Simulation summary

| Compound | Symmetry | Case | Method | Remark | Result |
|---|---|---|---|---|---|
| zinc-blende GaAs | F-43m, #216 | Be diffusing interstitially, path: the lowest for long-range travel, charge +2 | hybrid DFT (HSE06) | - | migration barrier 0.75 eV |
| α-GaN | - | Pd substituting for Ga, charge -1, spin 1, about Cs symmetry, nucleus: Ga with 4 N at 1.91 to 1.97 Å, 3.2 Å from the atom with the most spin, mean of 2 alike | r²SCAN on HSE06 geometries | the isotropic part lacks core polarization; in a test radical the isotropic part was over 25% off the all-electron value | isotropic ⁶⁹Ga hyperfine coupling a -16.9 MHz; axial ⁶⁹Ga hyperfine coupling b (A∥ = a + 2b) -0.57 MHz |
| amorphous In-Zn oxide (In:Zn = 2:1) | - | O atom (bonded to 4 In; to 4 In and 1 Zn without the defect; 3.73 Å from the defect) at interstitial H (charge +1; as a hydroxyl; nearest metals In at 2.6 Å, In at 2.7 Å, In at 2.8 Å, In at 2.9 Å and In at 3.0 Å) | LAK on r²SCAN geometries | such values missed their lab check; a learned potential made the glass | quadrupole coupling C_Q of ¹⁷O 1.35 MHz |
| 4H-SiC(0001), with one H on each top Si atom, after replacing 9.2 H per nm² by Cl | - | removal of one surface atom as SiCl(g), 0.98 nm² cell | RPBE//r²SCAN+rVV10 | not checked against measurements; a rebuilt layer, which a real surface needn't reach; an upper bound; on the hexagonally stacked one of this polytype's two terraces | removal energy (at the easiest site found, with any ligands taken from the surface) 6.74 eV |
| a-InGaO (In:Ga = 1:5) | - | Ga atom (bonded to 4 O; 3.65 Å from the defect) at an O vacancy (charge 0; the missing O was bonded to 1 In and 2 Ga; nearest metals Ga at 1.5 Å, Ga at 1.7 Å, In at 2.2 Å, Ga at 3.5 Å and Ga at 3.6 Å) | HSE06 on r²SCAN geometries | such values missed their lab check; a learned potential made the glass | quadrupole coupling C_Q of ⁷¹Ga -9.4 MHz |
| c-[C(CHO)CHCHCHCH]* + O* → c-[C(CO)CHCHCHCH]* + OH* on Pt(111) | - | - | rev-vdW-DF2 | not checked against measurements | reaction energy (each species adsorbed separately) -0.43 eV |
| non-crystalline In–Ga–Zn oxide with [In]:[Ga]:[Zn] = 2:3:1 | - | Ga atom (bonded to 4 O; 2.91 Å from the defect) at an O vacancy (charge 0; the missing O was bonded to 2 In and 1 Ga; nearest metals Ga at 1.5 Å, In at 2.4 Å, In at 2.5 Å, Zn at 2.9 Å and Ga at 2.9 Å) | HSE06 on r²SCAN geometries | such values missed their lab check; a learned potential made the glass | quadrupole coupling C_Q of ⁷¹Ga -10.6 MHz |
| CH3N(C)CHCH(O)N(CH2)CH3(a) → CH3N(C)CHCH(O)N(CH)CH3(a) + H(a) on the Co(0001) facet | - | - | harmonic transition-state theory on rev-vdW-DF2 | this method missed its lab check on barriers | log10 of the forward rate constant in s⁻¹ (200 °C) 7.2; log10 of the forward rate constant in s⁻¹ (300 °C) 8.3; log10 of the forward rate constant in s⁻¹ (400 °C) 9.1; log10 of the backward rate constant in s⁻¹ (300 °C, per site at unit coverages) 6.0 |
| near-interface Ga dangling bond backed by three As, Al2O3 on In0.5Ga0.5As(110) | - | 1.2 Å into the In0.5Ga0.5As from interface 1, the upper (110) face of In0.5Ga0.5As against Al2O3, total charge 0, reaction: Ga• + H2 → Ga-H + H | RPBE | one path at one site in one model; not checked against measurements | reaction energy from separated reactants to separated products 1.93 eV |
| amorphous In-Ga-Zn oxide (In:Ga:Zn = 1:3:2) | - | Ga atom (neighbours O at 1.82, 1.84 and 1.86 Å; H at 1.60 Å; nearest metal Zn at 2.99 Å; 1.6 Å from the defect) at an O vacancy with one H 2.2 Å away (charge -1; as H on metal; the missing O was bonded to 3 Ga; the metals nearest to the vacant site are Ga at 1.6 Å, Ga at 1.6 Å, Ga at 2.5 Å, Ga at 3.2 Å and Ga at 3.3 Å) | r²SCAN ΔSCF | not checked against measurements; a learned potential made the glass; metals trap two of the electrons, and in HSE06 such forms are almost never as stable as charge +1; without the cell's charged background, about 0.2 eV higher per unit of positive charge | core-level Ga 2p binding-energy shift (relative to its element's mean in the defect-free film) -0.30 eV |
| Si-site vacancy in the interface region of SiO2 on a 4H-SiC(1-100) substrate | - | 4H-SiC side of interface 2, depth 3.8 Å, site with 4 C neighbors | hybrid DFT (HSE06) | one site in one model; the defect moves or rebonds away from this site; this method missed its lab check | isotropic C-13 hyperfine coupling of the atom with the most spin (charge state 0) 59.5 MHz |
| single Ag adatom on graphene under 3% of biaxial tension | - | - | DFT (PBEsol) | the same calculation in r2SCAN+rVV10 missed its lab check on metal adatoms | adsorption energy from the free atom (negative if bound) -0.162 eV |
| MoS2 | - | recoiling S atom, 2H polytype, bonded to 3 Mo, 150-atom cell at 0 K, at r2SCAN+rVV10's lattice, kicked along [0.8 -1 0.2 -0.14], 60° from pointing at a bonded neighbour, on a line that passes 1.4 Å from the S atom 2.8 Å ahead, one trajectory after a recoil of 13.1 eV | PBEsol on r²SCAN geometries | not checked against measurements | potential energy over the perfect crystal's (at the trajectory's highest frame) 9.72 eV |
| HCHO(ads) → HCO(ads) + H(ads) on chd-precovered (1.9 nm⁻²) Ru(0001) | - | 1.59 nm² cell, chd: 1,3-cyclohexadiene | harmonic transition-state theory on r²SCAN+rVV10//rev-vdW-DF2 | the same calculation in rev-vdW-DF2 missed its lab check on clean surfaces' barriers; any barrier to entering the layer is left out | log10 of the reaction probability per collision from the gas (300 °C, if the layer doesn't block it) 0.0 |
| clean, 2×1-reconstructed (001) face of silicon | - | band of the bend of GeH bonded to three Si (2 modes per cell) at the reacting site after the step H2O(g) → OH* + H* (at the two atoms of one dimer (bare Si and bare Ge)), 2.4 nm² surface cell | r²SCAN+rVV10 | the product may have lower forms | harmonic wavenumber (intensity-weighted mean) 567 cm-1; harmonic wavenumber with D in place of H 404 cm-1 |
| ordered Hf0.5Zr0.5O2 | Pc, #7 | Sc-Sr pair (Sc_Hf–Sr_Hf), atomically ordered alloy, global-minimum geometry for each charge state q | DFT (r2SCAN) | the pair may not be bound; not checked against measurements | lowest principal value of the elastic dipole (positive if it expands the crystal) (charge -3, Fermi level at the valence band top) 14.1 eV; middle principal value of the elastic dipole (positive if it expands the crystal) (charge -3, Fermi level at the valence band top) 24.4 eV; highest principal value of the elastic dipole (positive if it expands the crystal) (charge -3, Fermi level at the valence band top) 30.4 eV |
| [Ta(C2O4)2(OH)2(H2O)]⁻ anion in water | - | pentagonal bipyramidal, singlet, ligand bound by 4 carboxyl O; ligand, in any protonation state: oxalate | ωB97M-V/SMD//B3LYP-D4 with 12 explicit outer waters | - | total intrinsic atomic orbital charge on the outer waters 0.00 e |
| reconstructed bare monoclinic HfO2(001) with 0.9 nm⁻² of O sites then each taken by 2 Br | - | recoil ejection of HfBr from the surface, Hf at z_top − 1.92 Å (z_top = highest atom), HfBr kicked as one unit along the outward normal with its shared ligands, bonded to the surface via 5 Hf-O and 2 Br-Hf, A = 1.06 nm², T = 0 K, 20.49 eV recoil, single trajectory, fragment = kicked atoms + ligands that went with them − any that came off | r²SCAN molecular dynamics | - | kinetic energy of the departing fragment along the normal (at 14.5 fs) 18.59 eV; kinetic energy of the departing fragment along the normal (at 28.95 fs) 16.21 eV; kinetic energy of the departing fragment along the normal (at 41.56 fs) 14.60 eV; kinetic energy of the departing fragment along the normal (at 57.33 fs) 13.07 eV; kinetic energy of the departing fragment along the normal (at 76.38 fs) 10.25 eV; kinetic energy of the departing fragment along the normal (at 94.59 fs) 7.55 eV |
| HfO2/SiO2/Si0.75Ge0.25(001) (channel strained to Si) | - | O atom (bonded to 2 Si at 1.61 to 1.63 Å with an angle of 147°; 2.5 Å from the defect's centre; 1.0 Å into the amorphous SiO2 from the Si0.75Ge0.25/SiO2 interface at the channel's upper face) at an O vacancy with added F (charge +1; at the Si0.75Ge0.25/SiO2 interface at the channel's upper face) in a stack | PBEsol ΔSCF on HSE06 geometries | atoms' shifts narrowly missed their lab check; one small model of the interface; the alloy is an ordered stand-in | core-level O 1s binding-energy shift (relative to the same atom without the defect) 0.57 eV; initial-state part of the O 1s shift (relative to the same atom without the defect) 0.73 eV; final-state (screening) part of the O 1s shift (relative to the same atom without the defect) -0.16 eV |
| (100) surface of Si0.5Ge0.5 whose dimers each carry OH on silicon and H on germanium, on alternate sides of the row | - | etch step (*GeH)(*Si)2Si(OH) + HF(g) + H2O(g) → (*GeH)(*Si)2SiF + H2O(g) + H2O(g) (HF replacing OH, with H2O as the proton's relay), scission of the 1.66 Å bond at the Si center initially coordinated by one O (1.66 Å), two Si (2.35, 2.36 Å) and one Ge (2.47 Å), 1.22 nm² cell | HSE06-D3(BJ)//r²SCAN+rVV10 | its k-points omit Γ, so the gap may be too wide; one random arrangement of the alloy | calculated gap of the thin slab with its surface states (before the step) 1.89 eV; highest occupied level of the slab (before the step, relative to vacuum) -4.99 eV; lowest unoccupied level of the slab (before the step, relative to vacuum) -3.10 eV; calculated gap of the thin slab with its surface states (after the step, with any gaseous product gone) 1.89 eV; highest occupied level of the slab (after the step, with any gaseous product gone, relative to vacuum) -5.25 eV; lowest unoccupied level of the slab (after the step, with any gaseous product gone, relative to vacuum) -3.36 eV |
| O vacancy in the interfacial region between an amorphous Al2O3 film and the SnO(001) substrate | - | 2.8 Å into the SnO from interface 2, at a site bonded to 4 Sn, Fermi level at the VBM of SnO, against O2 molecules | HISS | one site in one model; not converged with the cell's size; not checked against measurements | formation energy (charge +2) 4.43 eV |
| hexagonal La2O3 | - | Ni substituting for La, charge -1, spin 1, about C3v symmetry, nucleus: La with 7 O at 2.33 to 2.80 Å, 3.32 Å from the atom with the most spin, mean of 3 alike | hybrid DFT (HSE06) | - | net spin on the atom (in its Voronoi cell) 0.000 electrons |
| α-cristobalite SiO2(101) with 4.9 single silanols per nm² | - | C atom (in C12H14Hf; bonded to H, 2 C and Hf; one of 8 alike) of the adsorbed product of the step O-Hf(MeCp)2(OMe)* + H → O-Hf(MeCp)2* + MeOH (earlier: Hf(MeCp)2Me(OMe) binds at O-H and loses Me as CH4), coverage 0.61 per nm² | r²SCAN ΔSCF on r²SCAN+rVV10 geometries | not checked against measurements; the product may have lower forms | core-level C 1s binding-energy shift (relative to C bonded to H, 2 C and Hf in gaseous Hf(MeCp)2Me(OMe), a mean over 4 such atoms) -0.13 eV; initial-state part of the C 1s shift (relative to C bonded to H, 2 C and Hf in gaseous Hf(MeCp)2Me(OMe), a mean over 4 such atoms) 0.45 eV; final-state (screening) part of the C 1s shift (relative to C bonded to H, 2 C and Hf in gaseous Hf(MeCp)2Me(OMe), a mean over 4 such atoms) -0.58 eV |
| bare Rh(111) | - | band of the Al-Cl stretch of Cl bonded to Al (one mode per cell) at the reacting site after the step AlCl3 → AlCl2* + Cl*, 1.0 nm² cell | DFT (PBEsol) | not checked against measurements; the product may have lower forms | infrared intensity (per cell, field normal to the surface) 50 km/mol |
| anatase TiO2(001) surface hydroxylated with 4.7 singly coordinated (terminal) OH per nm² | - | reaction O-H* + Ti(OEt)4 → O-Ti(OEt)3* + EtOH (first ligand exchange), 1.28 nm² supercell | rev-vdW-DF2//r²SCAN+rVV10 | r2SCAN+rVV10 missed its lab check on barriers; no saddle was found; other bonds change too; the barrier from the intact adsorbed state is unknown; the path ends above the lowest product, and the step's own rise may be far lower; the path is probably at a poor site | overall barrier (largest rise from any state to a later one, desorption included) 0.50 eV |
| thermal ALD of TiN on N/Ti-terminated TiN(100) from Ti(N(CH3)2)3Cp, then NH3, then H2 | - | doses: 10 Pa for 2 s then 100 Pa for 10 s then 100 Pa for 10 s, with 5 s purges | a mean-field microkinetic model on r²SCAN+rVV10//rev-vdW-DF2 (worse than guessing on published processes) | this model missed its lab check; the model lacks some of a nitride's states, so a lack of growth may be false; growth from the precursor alone may be false; the model has no sink for the precursor's carbon, so any that stays limits growth; no sign that the precursor is stable | highest temperature of the ALD window (scanned from 50 to 400 °C) 400 °C |
| H diffusion in bulk Ir | - | - | RPBE | the same calculation in r2SCAN missed its lab check | energy of the substitutional H above the most stable state of H there 0.70 eV; energy of the interstitial H above the most stable state of H there 0.00 eV |
| gaseous ZnCl(NMe2) | - | name: chloro(dimethylamido)zinc | binary-encounter-Bethe (BEB) theory on G0W0 levels//ωB97X-D3(BJ) | this method missed its lab check | peak total electron-impact ionization cross section 14.5 Å² |
| the gas-phase protolysis Ir(Me-amd)(CO)2 + CH3OH → Ir(CH3O)(CO)2 + HMe-amd | - | HMe-amd: N,N'-dimethylacetamidine, Me-amd: N,N'-dimethylacetamidinate | collision-limit rate theory on PW6B95-D3(BJ)//ωB97X-D3(BJ) | the same calculation in ωB97M-V missed its lab check on rates; no saddle was found, and the real rate may be far lower | log10 of an upper bound on the rate constant in cm³ molecule⁻¹ s⁻¹ (100 °C, high-pressure limit) -25.4; log10 of an upper bound on the rate constant in cm³ molecule⁻¹ s⁻¹ (200 °C, high-pressure limit) -21.6; log10 of an upper bound on the rate constant in cm³ molecule⁻¹ s⁻¹ (300 °C, high-pressure limit) -19.1; log10 of an upper bound on the rate constant in cm³ molecule⁻¹ s⁻¹ (400 °C, high-pressure limit) -17.3 |
| VN | P-6m2, #187 | Al diffusion by exchange with a vacancy, begun from Al on an N site and an N vacancy, lowest pair configuration with Al relocated to an V site | DFT (r2SCAN) | not checked against measurements; a structure wasn't relaxed in its final electronic state; an upper bound; activation energies built on it missed their lab check | migration barrier (within the (001) plane) 3.01 eV; upper bound on the migration barrier (in all three dimensions) 3.32 eV; top of the highest hop in which the guest moves (above the lowest guest-vacancy pair) 1.99 eV |
| initially adsorbate-free Al(110) slab with O added at an areal density of 1.1 nm⁻² | - | recoil ejection of Al from the surface, Al launched straight out along the surface normal, E_recoil = 5.551 eV, 6×Al-Al + 1×Al-O bonds, 0.43 Å under the highest atom, A = 0.90 nm², T = 0 K, one run | r²SCAN molecular dynamics | - | kinetic energy of the Al along the normal (at 8.53 fs) 5.19 eV; kinetic energy of the Al along the normal (at 17.57 fs) 4.71 eV; kinetic energy of the Al along the normal (at 25.48 fs) 4.22 eV; kinetic energy of the Al along the normal (at 35.68 fs) 3.44 eV; kinetic energy of the Al along the normal (at 47.13 fs) 2.54 eV; kinetic energy of the Al along the normal (at 58.12 fs) 1.85 eV |
| a 3-atom Pd cluster on θ-TaN(0001), with a full layer of NH in the places of the next N | - | lowest heaped or upright form | DFT (PBEsol) | an idealized termination | shortest Pd-Pd distance within the cluster 2.46 Å; shortest distance to a surface H atom 2.11 Å; net Bader charge on the cluster -0.19 e; net Hirshfeld spin moment on the cluster 0.0 μB; adhesion energy against the free cluster frozen in this shape (positive if bound) 1.77 eV |